Compound; Case; Theory; Remark; E_B(Mg 2p3/2) (adsorbate-free surface E_vac = 0, calibrated to one experimental line) [eV]
bare (110) face of GaAs; Mg atom (bonded to 7 C, and to As of the surface) of intact adsorbed MgCp2, adsorbed at a surface density of 0.74 × 10¹⁴ per cm²; PBEsol ΔSCF on r2SCAN+rVV10 geometries; "its lab check passed, but had no case like this; partly dissociated, with a bond stretched by over 18%; its calibration, in a metal, may not carry over"; 55.36
hydroxylated wurtzite ZnO(10-10) slab with surface densities of 3.0 terminal OH, 3.0 bridging OH and 3.0 H₂O per nm²; "Mg atom (in C5H5Mg; bonded to 5 C, and to 3 O of the surface) of the adsorbed product of the step O-H* + MgCp2 → O-Mg(C5H5)* + CpH, adsorbed at a surface density of 0.75 × 10¹⁴ per cm²"; PBEsol ΔSCF on r2SCAN+rVV10 geometries; "its lab check passed, but had no case like this; its calibration, in a metal, may not carry over; the product may have lower forms"; 54.56